second intermediate in the aqueous cleavage of the Ge-N bond of GeF3-NH2 (a cluster model of the oxidised surface of a nitride of Ge) by acid hydrolysis with H3O⁺, 3 further explicit waters, etchant at 1 mol/L, associative path; at this point: adduct; ωB97M-V/SMD//B3LYP-D4; Ge-N Wiberg bond order (bond to the leaving group) 0.61; intrinsic atomic orbital charge on the central Ge 1.91 e; intrinsic atomic orbital charge on the leaving N -0.76 e; Ge-O Wiberg bond order (new bond) 0.61